At the r2SCAN level, C₂N₄OY₂ (space group C2/c) shows a specific heat at constant volume at 298 K of 0.554 J g⁻¹ K⁻¹.
At the r2SCAN+SOC level, hole carriers in Mg₃Te₄Zn (space group P4̄3m) shows a S at carrier concentration 1e+18 cm⁻³ and T = 300 K of 529 μV K⁻¹, a S at carrier concentration 1e+19 cm⁻³ and T = 300 K of 333 μV K⁻¹, a S at carrier concentration 1e+20 cm⁻³ and T = 300 K of 153 μV K⁻¹ and a S at carrier concentration 1e+21 cm⁻³ and T = 300 K of 46 μV K⁻¹.
At the r2SCAN level, HLa₂NTe (space group I4̄m2) shows a specific heat at constant volume at 298 K of 0.231 J g⁻¹ K⁻¹.
According to HSE06+SOC, electrons as charge carriers in FGaO (space group P4₁2₁2) has a S at carrier concentration 1e+18 cm⁻³ and T = 900 K of -511 μV K⁻¹, a S at carrier concentration 1e+19 cm⁻³ and T = 900 K of -315 μV K⁻¹ and a S at carrier concentration 1e+20 cm⁻³ and T = 900 K of -137 μV K⁻¹.
At the r2SCAN and HSE06 level, Y2CuO4 (space group I4/mmm) shows a total (electronic + ionic) dielectric constant of 18.
At the r2SCAN+SOC level, hole carriers in CaF₆Pt (space group R3̄) (remark: The holes are so heavy that they may hop rather than move in bands, which the calculation assumes) shows a S at carrier concentration 1e+18 cm⁻³ and T = 600 K of 849 μV K⁻¹, a S at carrier concentration 1e+19 cm⁻³ and T = 600 K of 650 μV K⁻¹, a S at carrier concentration 1e+20 cm⁻³ and T = 600 K of 452 μV K⁻¹ and a S at carrier concentration 1e+21 cm⁻³ and T = 600 K of 250 μV K⁻¹.
At the r2SCAN level, B₂BaO₈Si₂ (space group Pnma) (evaluated at temperature T = 600 K) shows a phonon thermal conductivity (κph) of 2.8 W/mK, a lattice thermal conductivity without isotope scattering of 2.8 W/mK, a polycrystalline lattice thermal conductivity (100 nm grain size) of 2.4 W/mK, a lattice component of thermal diffusivity of 0.94 mm²/s, a ρc_v of 2.95 MJ/(m³ K) and a heat-capacity-weighted relative anharmonic linewidth (% of phonon frequency) of 2.6.
At the r2SCAN level, YbF3 (space group Pnma) (at 600 K) shows a phonon thermal conductivity (κph) of 2.3 W/mK, a lattice thermal conductivity without isotope scattering of 2.3 W/mK, a polycrystalline lattice thermal conductivity (100 nm grain size) of 2.1 W/mK, a lattice component of thermal diffusivity of 0.68 mm²/s, a ρc_v of 3.37 MJ/(m³ K) and a heat-capacity-weighted relative anharmonic linewidth (% of phonon frequency) of 7.1.
At the r2SCAN level, Rh2CoSn (space group I4/mmm) shows an average phonon frequency of the Rh atoms of 149 cm⁻¹, an average phonon frequency of the Co atoms of 173 cm⁻¹ and an average phonon frequency of the Sn atoms of 158 cm⁻¹.
According to r2SCAN, CaTiN2 (space group Pmmn) has an electron Fröhlich coupling constant of 1.01, a polaron binding energy E_pol (electron) of 68 meV, an electron effective mass including polaronic renormalisation of 0.50 m_e, a Frohlich coupling strength for holes of 1.18, an E_bind of the hole polaron of 79 meV and a m* (hole polaron) of 0.76 m_e.
According to r2SCAN+SOC, Au₂O₃ (space group Fdd2) (remark: The undoped crystal's own electrons and holes change the coefficient by 10 μV/K or more up to 10¹⁸ per cm³ at 900 K, and the second set's often at heavier doping and lower temperature too. Those values hang on the gap, and on giving electrons and holes the same relaxation time. r2SCAN usually makes a gap too narrow. HSE06 gives these bands a gap of 2.47 eV) has an undoped thermopower at 900 K with ∇T along a of -501 μV K⁻¹, a Seebeck tensor component Sbb at 900 K without doping of -311 μV K⁻¹ and an undoped thermopower at 900 K with ∇T along c of -585 μV K⁻¹.
According to r2SCAN+U, orthorhombic CaMnO₃ (evaluated at temperature T = 300 K) has a cubic anharmonicity of the forces at classical thermal amplitudes as a percentage of the harmonic term of 14, a 4ph percentage of the scattering rate of heat-carrying modes of 7 and a coherences' conductivity κC as a percentage of total lattice thermal conductivity of 8.